Calculated properties

DFT (r2SCAN) run on Li2CuAs (space group P63/mmc) finished: Cu-3d N(EF) per eV per Cu atom = 0.068, As-4s N(EF) per eV per As atom = 0.002, As-4p N(EF) per eV per As atom = 0.16
DFT (r2SCAN) run on tetragonal AlZn3Ag12 (space group P4/mmm) finished: Ag-4d N(EF) per eV per Ag atom = 0.045, Zn-3d N(EF) per eV per Zn atom = 0.004, Al-3p N(EF) per eV per Al atom = 0.60
DFT (r2SCAN) run on Dy4RhIn (space group F-43m) finished: Dy-5d N(EF) per eV per Dy atom = 0.55, Rh-4d N(EF) per eV per Rh atom = 0.14, In-5s N(EF) per eV per In atom = 0.009, In-5p N(EF) per eV per In atom = 0.29
DFT (r2SCAN) run on orthorhombic Al10Ru2Hf (space group Cmcm) finished: Hf-5d N(EF) per eV per Hf atom = 0.62, Ru-4d N(EF) per eV per Ru atom = 0.19, Al-3p N(EF) per eV per Al atom = 0.10
DFT (r2SCAN) run on tetragonal Ga3Ta5 (space group I4/mcm) finished: Ta-5d N(EF) per eV per Ta atom = 0.74, Ga-4s N(EF) per eV per Ga atom = 0.016, Ga-4p N(EF) per eV per Ga atom = 0.11
DFT (r2SCAN) run on tetragonal Ga2Rh4FeY (space group P4/mmm) finished: Y-4d N(EF) per eV per Y atom = 0.19, Fe-3d N(EF) per eV per Fe atom = 0.58, Rh-4d N(EF) per eV per Rh atom = 0.41, Ga-4s N(EF) per eV per Ga atom = 0.010, Ga-4p N(EF) per eV per Ga atom = 0.16
r2SCAN+rVV10 run on monoclinic C12H2AgCl2N4 (space group P2/c) finished: Ag-4d N(EF) per eV per Ag atom = 0.10, C-2p N(EF) per eV per C atom = 0.096, N-2p N(EF) per eV per N atom = 0.15, H-1s N(EF) per eV per H atom = 0.00, Cl-3p N(EF) per eV per Cl atom = 0.023
DFT (r2SCAN) run on orthorhombic ZnRuCa (space group Imma) finished: Ca-3d N(EF) per eV per Ca atom = 0.34, Ru-4d N(EF) per eV per Ru atom = 0.79, Zn-3d N(EF) per eV per Zn atom = 0.013